crystal  symmetry  case  functional  remark  result
MgAlGaHfO6  R3  -  HSE06 hybrid DFT  -  density 6.513 g/cm³; mean distance to the nearest neighbour 1.928 Å; lattice constant a 5.077 Å; lattice constant c 13.55 Å; mean distance from Ga to its 6 nearest neighbours 2.011 Å; mean distance from Al to its 6 nearest neighbours 1.939 Å
Sc4AsTe3  Cmmm  Si substituting for As, 1 in 4  BEEF-vdW  doubtful: it includes the strain energy of another functional's geometry  substitution energy 0.99 eV
Ca2SnGeTe4  P2/m  Sb substituting for Sn, 1 in 4  HSE06 hybrid DFT  doubtful: a hybrid seldom loses a moment, so this one has probably kept a false state from its start  computed widest gap near the Fermi level 1.135 eV; computed gap between filled and empty levels 0.000 eV; net spin moment of the cell 0.000 μB; largest spin moment on one atom 0.000 μB
orthorhombic O4Ti3  Fmmm, #69  -  PBEsol+DMFT  -  largest lasting moment of a d shell in the paramagnet 0.111 μB; largest instantaneous moment of a d shell 1.416 μB; mass enhancement of the quasiparticles 1.309
orthorhombic Al4IrPt3Sr2  C222, #21  -  r2SCAN meta-GGA  -  lattice constant a 6.087 Å; lattice constant b 6.112 Å; lattice constant c 10.42 Å
tetragonal CuNbPtRh  I-4m2, #119  -  PET-MAD-S 1.6 (machine-learned potential)  without LO-TO splitting  highest zone-center phonon 197 cm⁻¹
Fr2WF6  Fm-3m  -  r2SCAN meta-GGA  -  lattice constant a 9.268 Å
tetragonal Co4Sc3Ta  P4/mmm, #123  -  GGA-PBEsol  doubtful  density of states within about 0.4 eV of the Fermi level 0.729 states/eV per atom
trigonal NiPd2Te6(10-10) slab  P-31m, #162  11.9 Å thin film  SOGGA  doubtful  density of states within about 0.2 eV of the Fermi level 0.510 states/eV per atom
monoclinic calcium hexafluorotitanate  C2/m, #12  Y incorporated on the Ca sublattice, sublattice concentration 1/4  r2SCAN+rVV10  -  net spin moment of the cell 1 μB; largest spin moment on one atom 0.320 μB
monoclinic Al6NbNi3Ta2  Cm, #8  neutral antisite Nb on the Al sublattice (site 3 of 6), calculated in a cell of 36 atoms  r2SCAN meta-GGA  -  density of states within about 0.4 eV of the Fermi level 0.613 states/eV per atom
orthorhombic Ag2RaSe4Si(100) slab  I222, #23  10.3 Å thin film  MVS  doubtful: the cells may differ in a second way, such as a distortion that only some of them made, so their differences needn't come from the stated change  ionization energy 5.14 eV
monoclinic Cl2I2In2RbTl  P2/m, #10  -  GGA-PBEsol  doubtful  electron effective mass 0.43 electron masses
monoclinic F2O2Rb(010) slab  C2/m, #12  8.8 Å thin film  optB86b-vdW  -  computed smallest direct gap 0.792 eV
rhombohedral LaNi9Y2  R-3m, #166  -  BEEF-vdW  doubtful: the average over energy may be far from the value at the Fermi level itself, and can even change the other way  density of states within about 0.4 eV of the Fermi level 1.002 states/eV per atom
orthorhombic CdHg4STe4(100) slab  Imm2, #44  9.0 Å thin film  r2SCAN meta-GGA  -  surface energy 0.17 J/m²
LiNbO3-type nickel(II) titanate  -  As incorporated on the O sublattice, sublattice concentration 1/24  GGA-PBEsol  not the ground state  computed gap between filled and empty levels 0.000 eV
L11 CuPt  -  Ge incorporated on the Pt sublattice, sublattice concentration 1/16  r2SCAN+SOC  -  density of states within about 0.4 eV of the Fermi level 0.475 states/eV per atom
Rb7Au5O2  Immm  N substituting for O, 1 in 4  M08-SO  doubtful: the cells may differ in a second way, such as a distortion that only some of them made, so their differences needn't come from the stated change  computed widest gap near the Fermi level 2.490 eV; computed gap between filled and empty levels 2.490 eV
rhombohedral Ag8Al7Sn  R-3m, #166  middle dopant–dopant configuration  r2SCAN meta-GGA  -  density of states within about 0.4 eV of the Fermi level 0.275 states/eV per atom
monoclinic BaCd2Cs2Te4  C2/m, #12  -  PET-OMat-S (machine-learned potential)  -  volume 43.6 Å³ per atom
monoclinic LaNi8P2  C2/m, #12  -  DFT-LDA  -  density of states within about 0.4 eV of the Fermi level 0.780 states/eV per atom
orthorhombic NbRb3S2Te2  Fmm2, #42  -  r2SCAN+rVV10  doubtful  hole mass (harmonic mean over directions) 1.007 m_e
monoclinic HfO6V2(110) slab  C2/m, #12  12.9 Å thin film  r2SCAN meta-GGA  -  surface energy 0.96 J/m²